First-principles data

bixbyite indium oxide in No. 206, zirconium–magnesium complex (Zr_In–Mg_In), charge +1, spin 1/2, on the In site with 6 O at a mean 2.18 Å and the In site with 6 O at a mean 2.19 Å, about C1 symmetry, nucleus: In with 6 O at 2.12 to 2.29 Å, 2.29 Å from the atom with the most spin by HSE06 => quadrupole coupling eQVzz/h of ¹¹⁵In 185 MHz, field-gradient asymmetry η 0.52, net spin on the atom (in its Voronoi cell) -0.005 electrons, net s spin on the atom (in its PAW sphere) -0.002 electrons, net p spin on the atom (in its PAW sphere) -0.004 electrons, net d spin on the atom (in its PAW sphere) -0.001 electrons